First-principles data

Pd4Hf3Mg in #123, neutral nitrogen in an interstitial position, vs. pure elements, 32 atoms/cell by DFT-PBEsol -> formation energy -1.82 eV
ordered Mg0.5Hg0.5Te in #31, (100) surface, d_slab = 11.5 Å by DFT (LDA) -> calculated band gap Eg 1.19 eV
ikunolite (Bi4S3), neutral bismuth self-interstitial, 28-atom supercell by r²SCAN+D3(BJ) -> largest displacement of a host atom 3.420 Å
HfCu2Ni in Pmn21 by HISS (remark: doubtful: it includes the strain energy of another functional's geometry) -> energy of mixing ΔE_mix (reference states: HfNi3 and HfCu3, both in space group Pmmn) -7.366 meV/atom
ordered MoS0.5SeTe0.5, bromine replacing sulfur in a sheet, 25% Br substitution by DFT-PBEsol (remark: doubtful) -> work function Φ 3.62 eV
Sc5CN4 in #87, (100) surface, d_slab = 10.7 Å by optB88-vdW -> average DOS within approximately ±0.2 eV of the Fermi level 0.320 states/eV per atom
WMo3 in Pm-3n, neutral H interstitial, 32-atom cell, W-rich by r²SCAN+SOC (remark: doubtful: it includes the strain energy of another functional's geometry) -> formation energy 0.28 eV
RhCaSb2 in #129, (100) surface, d_slab = 6.5 Å by hybrid DFT (HSE06) (remark: doubtful: it includes the strain energy of another functional's geometry) -> γ_surf 0.84 J/m2